## Pd8Si2P (C2/m), (110) surface, 11.6 Å film
HSEsol results
calculated band gap: 0.00 eV

## Au8Ag3Ga2 (Cmmm), (110) surface, 20.9 Å film
r2SCAN results
work function Φ: 4.66 eV

## Pb5SeSn3Te7 (R3m, #160), Sb replacing Te (Sb_Te) (site 5 of 7), 4.76% Sb substitution
r2SCAN results
lattice parameter a: 4.527 Å
c-axis length: 89.65 Å
average bond length at the dopant site (6 nearest neighbors): 3.139 Å
relative change in volume per atom: -0.274 %

## Ag5Ni4 (I4/mmm, #139)
PBEsol results
net spin moment: 0.17 μB per atom